{"compound": "RhNaSe2", "space_group": "R-3m", "system": "Cr_{Rh}, sublattice concentration 1/7", "method": "TASK", "total spin magnetic moment of the cell [μ_B]": 3.005, "maximum local spin moment [μ_B]": 3.446}
{"compound": "CoAgF4", "space_group": "P2/m", "system": "Zn_{Co}, sublattice concentration 1/4", "method": "PBEsol", "total spin magnetic moment of the cell [μ_B]": 3.003, "maximum local spin moment [μ_B]": 2.964}
{"compound": "Au2RhSc3", "space_group": "P4/mmm", "method": "SCAN+rVV10", "N(E) within ~0.4 eV of EF [states/eV per atom]": 0.561}
{"compound": "L21 InCu2Zr", "system": "(110)-oriented surface, t_film = 6.7 Å", "method": "vdW-DF-cx", "remark": "doubtful: it includes the strain energy of another functional's geometry", "specific surface energy [J/m^2]": 1.9}
{"compound": "B20 cobalt monosilicide", "space_group": "P213", "system": "Bi_{Co}, sublattice concentration 1/16", "method": "OFR2", "substitution energy E_sub [eV]": 8.2}
{"compound": "ordered In0.5Ga0.5As0.5Sb0.5", "space_group": "P-4m2", "system": "P_{As} (next to 4 Ga), sublattice concentration 1/8", "method": "r2SCAN", "a-axis length [Å]": 4.311, "cell parameter along the c axis [Å]": 12.28, "avg. dopant–NN distance (4 neighbors) [Å]": 2.466, "volume change per atom [%]": -0.678}
{"compound": "Rb2PdSe2", "space_group": "Immm", "system": "(100) surface, 3.8 Å film", "method": "HSE06", "EA [eV]": 3.4}
{"compound": "SnTe3", "space_group": "P4/nmm", "system": "(101)-oriented surface, t_film = 8.3 Å", "method": "HSE06", "work function φ [eV]": 4.7}
{"compound": "Y6As5Bi", "space_group": "C2/m", "system": "neutral H_{i}, 36-atom simulation cell, with respect to the elemental phases", "method": "LDA", "remark": "doubtful: it includes the strain energy of another functional's geometry", "defect formation energy [eV]": 0.7}
{"compound": "RhY2Si2", "space_group": "C2/m", "system": "neutral V_{Si} (next to 3 Rh, 1 Si and 5 Y), 30-atom simulation cell, with respect to the elemental phases", "method": "r2SCAN", "defect formation energy [eV]": 2.4}
{"compound": "La3GaSi", "space_group": "P21/m", "system": "(010) surface, 7.3 Å film", "method": "PBEsol", "work function φ [eV]": 3.3}
{"compound": "Sn3MgO4", "space_group": "C2/m", "method": "MACE-MPA-0+D3(BJ) (machine-learned potential)", "lowest zone-center optical phonon frequency (negative if imaginary) [cm^-1]": 51.54}